Calculated properties

alpha-ThSi2-type LaSi2 in I41/amd, #141, (112) surface plane by r2SCAN -> work function 3.69 eV
cubic Dy6 Mn23 in Fm-3m, #225 by r2SCAN -> bulk modulus 68 GPa
tetragonal Si4 Ti5 in P41212, #92, He in an interstitial position by r2SCAN -> binding energy of one added He atom -2.69 eV, volume that one added He atom takes up 5.6 Å³, change of the cell's net moment with one He atom added 0.00 μB
tetragonal Be1 Cd3 S4 in I-42m, #121 by r²SCAN+rVV10 -> energy of formation -0.88 eV per atom